Computed values

r2SCAN meta-GGA run on orthorhombic Pb2CdSnS4 (Cmmm) finished: formation energy = -0.58 eV atom⁻¹